With HSE06 ΔSCF on r2SCAN+rVV10 geometries, we obtain for a Ga atom (in C2H6GaO; bonded to O and C, and to 2 O of the surface) of the adsorbed product of the step O-GaEt2* + H2O → O-GaEt(OH)* + C2H6 (earlier: GaEt3 binds at O-H and loses Et as C2H6) on hydroxylated rutile SnO2(110), with 4.7 terminal OH and 4.7 bridging OH per nm² (coverage 0.78 per nm²) (remark: not checked against measurements; the product may have lower forms) a Ga 2p3/2 core-level binding-energy shift relative to Ga bonded to 3 C in gaseous GaEt3 of 0.03 eV. Calculations on the band of the rock of CH3 bonded to Si (the lower in wavenumber of 2 such; 3 modes per cell) at the reacting site after the step SiMe3* → SiMe2* + Me* (earlier: SiMe3(NMe2) dissociates at its bond to NMe2) on clean Ru(0001) (1.0 nm² cell) with rev-vdW-DF2 (remark: not checked against measurements; the product may have lower forms) yield an IR band intensity per simulation cell (electric field along the surface normal) of 9.3 km/mol. Calculations on the dissociation of AlCl3* into AlCl2* and Cl* on the Al-terminated RuAl(100) surface precovered with 14.9 Al atoms/nm² (1.07 nm² cell) with harmonic transition-state theory on optB88-vdW//rev-vdW-DF2 (remark: the same calculation in rev-vdW-DF2 missed its lab check on clean surfaces' barriers; the layer is metastable; may be too fast, as any rise to the separated fragments isn't counted) yield a decadic logarithm of the forward rate coefficient in s⁻¹ at 200 °C of 9.7, a decadic logarithm of the forward rate coefficient in s⁻¹ at 300 °C of 10.3, a decadic logarithm of the forward rate coefficient in s⁻¹ at 400 °C of 10.7 and a log10 of the reactive sticking coefficient at 300 °C of 0.0. With DFT-r2SCAN, we obtain for an H atom (neighbours Zn at 1.62 Å (which has 3 O), Zn at 1.85 Å (4 O); nearest O at 2.64 and 2.67 Å) at an O vacancy with one H 2.8 Å away (charge -1; as H on metal; the missing O was bonded to 3 Ga; the metals nearest to the vacant site are Ga at 1.5 Å, Ga at 1.6 Å, Ga at 2.5 Å, Zn at 3.3 Å and Zn at 3.7 Å) in amorphous Ga-Zn-O with Ga:Zn = 1:2 (remark: such values missed their lab check, which had only other elements; a learned potential made the glass; metals trap two of the electrons, and in HSE06 such forms are almost never as stable as charge +1) an electric quadrupole coupling constant C_Q of the ²H nucleus of 0.047 MHz and a quadrupole asymmetry parameter η of 0.61. Calculations on Sn on Ga's site with added H (charge +2; 2.3 Å into the amorphous InGa3Zn2O8 from the interface; nearest its centre are O at 1.3 Å, O at 1.8 Å and O at 2.2 Å) in a stack of non-crystalline HfO2 layer over a non-crystalline InGa3Zn2O8 underlayer with PBEsol on HSE06 geometries (remark: atoms' shifts narrowly missed their lab check; one small model of the interface; includes a wider rearrangement of the stack; atoms move off their sites) yield an O 1s ΔBE due to the defect (initial state, single atom, r = 3.8 Å from the defect centre) of 0.39 eV, an O 1s ΔBE due to the defect (initial state, single atom, r = 4.2 Å from the defect centre) of 0.12 eV, a Ga 2p ΔBE due to the defect (initial state, single atom, r = 4.4 Å from the defect centre) of -0.09 eV, an O 1s ΔBE due to the defect (initial state, single atom, r = 4.4 Å from the defect centre) of -0.11 eV and an O 1s ΔBE due to the defect (initial state, single atom, r = 4.5 Å from the defect centre) of 0.36 eV. Calculations on a Si dangling bond (backed by three O) near the interface of SiO2 on Si(001) under 1.5% biaxial compression (3.6 Å into the amorphous SiO2 from interface 2, total charge 0, reaction: Si• + H2 → Si-H + H) with DFT-r2SCAN (remark: one path at one site in one model; the same calculation in HSE06 missed its lab check) yield an energy change from the isolated neutral dangling bond and gaseous H2 to the initial state of -0.02 eV, a ΔE_TS vs. DB⁰ + H2(g) of 0.44 eV, a final-state energy relative to the isolated neutral dangling bond and gas-phase H2 of 0.36 eV and a reaction energy referenced to isolated reactants, with the products fully separated of 0.43 eV. Calculations on an ordered monolayer of C6H6O (R-OH → RO* + H*, R = phenyl, H* on a surface anion) on clean rutile TiO2(110) slab (3.49 molecules per nm², 2 per cell) with rev-vdW-DF2 (remark: not checked against measurements; sensitive to the slab's thickness) yield a reaction energy per molecule relative to the uncoated surface and gas-phase molecules (negative = favorable) of -1.42 eV and a reaction energy per unit area relative to the uncoated surface and gas-phase molecules (negative = favorable) of -4.9 eV/nm². With binary-encounter-Bethe (BEB) theory on G0W0 levels//ωB97X-D3(BJ), we obtain for gaseous Mg(EtCp)2 (name: bis(ethylcyclopentadienyl)magnesium) (remark: not checked against measurements) an electron-impact ionization rate constant (Maxwellian EEDF, T_e = 2 eV) of 1.8e-15 m³/s, an electron-impact ionization rate constant (Maxwellian EEDF, T_e = 3 eV) of 1.1e-14 m³/s, an electron-impact ionization rate constant (Maxwellian EEDF, T_e = 5 eV) of 6.2e-14 m³/s and an electron-impact ionization rate constant (Maxwellian EEDF, T_e = 10 eV) of 2.9e-13 m³/s. With rev-vdW-DF2, we obtain for Pd_5 on clean Si(100)-p(2×2) with buckled dimers (lowest form found, unreacted with the surface) (remark: the same calculation in r2SCAN+rVV10 missed its lab check; rests on an intact structure that is metastable against reacting with the surface; the flat form isn't level) an energy per atom relative to the bulk metal of -0.10 eV, a binding energy per atom relative to free atoms (positive = bound) of 4.13 eV and an energy cost of dividing into two surface-bound clusters with 3 and 2 atoms of 0.71 eV. Calculations on a surface Mo atom (bonded to 10 Mo, and to N of the adsorbate; 0.1 Å above the adsorbate-free surface's top heavy atom; one of 5 alike) beside the adsorbed product of the step Ti(NMe2)3* → Ti(NMe2)2* + NMe2* (earlier: Ti(NMe2)4 dissociates at its bond to NMe2) on bare Mo(110) (coverage 0.89 per nm²) with r2SCAN on r2SCAN+rVV10 geometries (remark: the product may have lower forms) yield a ground-state q_Bader(Mo) of 0.23 e, an atoms-in-molecules (AIM) charge on Mo with the core vacancy present and its charge counted of -0.21 e and a peak-to-peak variation of the initial-state molybdenum 3d5/2 shift among like atoms of 0.08 eV. Calculations on a Mg_Si-Ti_Si pair in 4H-SiC (4H polytype, charge -1, C1 symmetry, local vibrational mode: the 2nd highest of 4, mostly of atoms other than the defect's Mg, in a phonon gap) with DFT-r2SCAN (remark: its lab check passed, but had no case like this) yield a harmonic frequency ω of 698 cm-1, a harmonic wavenumber ν̃ of the ²⁶Mg-labelled defect (²⁶Mg replacing ²⁴Mg) of 696 cm-1 and a harmonic frequency with ¹³C replacing one ¹²C atom 2.07 Å from the defect's Mg of 681 cm-1. With r2SCAN+rVV10, we obtain for the band of the symmetric N-H stretch of weakly hydrogen-bonded NH2 bonded to Hf and Si (one mode per cell) at the reacting site before the step N-H* + N-HfCl3* → (N)2HfCl2* + HCl (earlier: HfCl4 binds at N-H and loses Cl as HCl) on (0001) face of beta-Si3N4 carrying 6.0 NH2 sites and 6.0 NH sites per nm² (1.5 nm² cell) (remark: such values missed their lab check in r2SCAN+rVV10) a harmonic frequency ω of 3458 cm-1 and a harmonic frequency ω of the deuterated analog (D for H) of 2501 cm-1. With DFT-HSE06, we obtain for In on Hf's site next to Ta on Hf's site in monoclinic HfO2 in P21/c (in its lowest form at each charge) (remark: not checked against measurements) a formation energy change ΔE_form of the defect in charge state 0 for a -1.5% hydrostatic change in cell volume of -18 meV, a formation energy change ΔE_form of the defect in charge state 0 for a +1.5% hydrostatic change in cell volume of 14 meV, a formation energy at -2% (001) biaxial strain relative to the unstrained crystal, q = 0 of -90 meV, a formation energy at +2% (001) biaxial strain relative to the unstrained crystal, q = 0 of 48 meV, a ΔE_f (q = 0) at -1% strain under uniaxial stress along [100] of -9 meV and a ΔE_f (q = 0) at +1% strain under uniaxial stress along [100] of 7 meV. Calculations on the reaction Hf* + 4 F* + 3 iPrOH(g) → Hf vacancy + HfF(OiPr)3(g) + 3 HF(g) at a top Hf atom (originally bonded to 6 F) on HfF4(100) (1.52 nm² cell) with rev-vdW-DF2//r2SCAN+rVV10 (remark: r2SCAN+rVV10 missed its lab check on which materials etch) yield an energy change of the overall reaction per etched atom of 3.83 eV. With r2SCAN+rVV10, we obtain for a shorted capacitor of wurtzite Al0.67Sc0.33N (0001) between Mo(110) electrodes (8 cation planes thick, ordered alloy with zigzag chains of the rarer cation, bcc Mo strained to fit the film, single domain, with 1/3 F added for each outermost cation at its top interface, polarized away from the top interface, at the interface that the polarization points away from) (remark: not checked against measurements; an interface reacted) a N(film)–Mo(electrode) contacts per unit interface area of 22.9 per nm², a shortest N(film)–Mo(electrode) distance of 2.06 Å, a mean contact distance between the film's nitrogen and the electrode's molybdenum atoms of 2.25 Å, an Al(film)–Mo(electrode) contacts per unit interface area of 12.1 per nm², a shortest Al(film)–Mo(electrode) distance of 2.67 Å and a mean contact distance between the film's aluminum and the electrode's molybdenum atoms of 2.96 Å. With r2SCAN-D4/SMD//B3LYP-D4, we obtain for the wet-etch reaction in which liquid water breaks the Ge-Ge bond of germanium modeled as a Ge(GeH3)(OH)2-GeH3 cluster (2 further explicit waters, in pure water, direct path with no adduct) (remark: this method missed its lab check) a G(reactant complex) − G(separated reactants) at 25 °C of 8.7 kJ mol⁻¹, a free energy of the first transition state (Ge–O bond formation, Ge–Ge bond breaking and hydrogen transfer) with respect to the isolated reactants at 25 °C of 132.0 kJ mol⁻¹, a ΔG of the intermediate vs. separated reactants (bond broken, new group bound to the center, 25 °C) of 117.2 kJ mol⁻¹ and a product-complex free energy at 25 °C, referenced to the free reactants of 2.8 kJ mol⁻¹. With transition-state theory with Eckart tunneling on ωB97M-V//ωB97X-D3(BJ) (ωB97X-V for some structures), we obtain for the gas-phase protolysis WH(O)F3 + H2 → WH2(O)F2 + HF (remark: this method missed its lab check on rates) a decadic logarithm of the fraction of reactive collisions in the infinite-pressure limit at 100 °C of -24.7, a decadic logarithm of the fraction of reactive collisions in the infinite-pressure limit at 200 °C of -20.2, a decadic logarithm of the fraction of reactive collisions in the infinite-pressure limit at 300 °C of -17.3 and a decadic logarithm of the fraction of reactive collisions in the infinite-pressure limit at 400 °C of -15.3. Calculations on the ligand transfer F* + SiHCl(CH3)2 → Cl* + SiHF(CH3)2, which hands Cl to a top Cd atom (originally bonded to 7 F) on CdF2(111) (1.50 nm² cell) with r2SCAN+rVV10 yield a zero-point energy contribution to the activation energy from the adsorbed state of 0.00 eV, a ZPE correction to E_TS (referenced to separated reactants) of 0.01 eV, a ZPE contribution to the adsorption energy of the unreacted adsorbed state of 0.02 eV and a zero-point energy correction to the reaction energy, from separated reactants to separated products of 0.01 eV. With PBE0-D3(BJ) on r2SCAN+rVV10 geometries, we obtain for the reaction Si-N + HBr → Si-Br + H-N of one molecule with one Si-N bond in amorphous SiOCN (hydrogen content 11 at.%, cell composition Si40O40N18C10H14) (at one 1.78 Å bond picked as typical, with the attacked Si bonded to 1 O, 2 N and 1 C, and the leaving N to 3 Si at angles of 109° and 126° to the bond) (remark: the same calculation in r2SCAN+rVV10 missed its lab check on reaction energies; the glass is a bond-switching model; the attacked bond doesn't fully break) a ΔE_rxn (vs. free molecule + empty glass, negative = favourable) of 0.60 eV. With r2SCAN+rVV10//rev-vdW-DF2, we obtain for solid Sc(C12H24N3)3 (C12H24N3 has SMILES CC(C)N=C([N-]C(C)C)N1CCCCC1) (molecular crystal, space group P-1, 2 formula units per primitive cell, hypothetical packing copied from the Ce analogue) (remark: the same calculation in rev-vdW-DF2 missed its lab check on differences between like compounds) an energy of sublimation in the static-lattice approximation of 183.7 kJ mol⁻¹ and an estimated sublimation enthalpy ΔH_sub at 298 K (static ΔE_sub − 2RT) of 178.7 kJ mol⁻¹. With ωB97M-V//ωB97X-D3(BJ), we obtain for the gas-phase insertion Ru(CH3)Cp(CO)2 + SiF2 → Ru(SiF2CH3)Cp(CO)2 (remark: this method missed its lab check on transition metals' reaction enthalpies) a ΔH_r(T = 298 K) of -285.3 kJ mol⁻¹, a Gibbs free energy change for the reaction at 100 °C and 1 bar of -217.4 kJ mol⁻¹, a Gibbs free energy change for the reaction at 200 °C and 1 bar of -198.6 kJ mol⁻¹, a Gibbs free energy change for the reaction at 300 °C and 1 bar of -179.9 kJ mol⁻¹ and a Gibbs free energy change for the reaction at 400 °C and 1 bar of -161.3 kJ mol⁻¹. With DFT-HSE06, we obtain for an As_C-V_C pair in cubic diamond (C) (net spin 1 μB at charge 0 and 0 μB at charge -1) an acceptor ionization energy (0/-1) of 1.34 eV and a transition level ε(0/-1) measured down from the CBM of 3.95 eV. With PBEsol ΔSCF on HSE06 geometries, we obtain for an O atom (bonded to 3 Si at 1.74 to 1.77 Å; 4.5 Å from the defect's centre; 5.7 Å into the amorphous SiO2 from the interface) at an O vacancy (charge +2; 3.2 Å into the amorphous SiO2 from the interface) in a stack of non-crystalline SiO2 layer over a non-crystalline InGaZnO4 underlayer (remark: atoms' shifts narrowly missed their lab check; one small model of the interface; includes a wider rearrangement of the stack; atoms move off their sites; includes this model's interface dipole) an O 1s CLS, screening part (ref. mean line inside defect-free a-InGaZnO4) of 1.58 eV. With r2SCAN on HSE06 geometries, we obtain for the point defect Ni_Mg in MgO (charge -1, spin 1/2, about D2h symmetry, nucleus: Ni with 6 O at 2.15 to 2.26 Å, part of the defect and with the most spin) (remark: transition-metal guests' couplings missed their lab check; much of the isotropic part may be the PAW potential's error; the orbital term is left out, and may be large) a ⁶¹Ni isotropic hyperfine coupling constant a_iso of 58.4 MHz.